Computed values

We ran DFT-r2SCAN on the (110) monoclinic Ba$_{12}$V$_4$O$_{19}$ surface (space group C2/m) (terminated by Ba$_2$O (out of Ba$_4$O) over 2 O and, on the other side, terminated by 2 Ba (out of Ba$_4$O) over O) and found that its mean surface energy is 0.61 J/m² and its mean tensile surface stress averaged over directions is 0.1 N/m.
We ran DFT-r2SCAN on the (100) alpha-Rh$_2$As surface (terminated by 2 Rh over As and, on the other side, terminated by As over 2 Rh) and found that its mean surface energy is 1.87 J/m² and its mean tensile surface stress averaged over directions is 2.7 N/m.